Computed values

With HSE06 hybrid DFT, we obtain for an interstitial H atom near the interface of a SiO₂ layer on Ge(001) (1.0 Å into the amorphous SiO2 from interface 2, bonded to 1 O at charge +1, bonded to 1 Ge at charge -1) (remark: one site in one model; the H stays a proton, with its electrons on the stack's own atoms; this method missed its lab check) an isotropic Ge-73 hyperfine coupling of the atom with the most spin (charge state 0) of -357.1 MHz.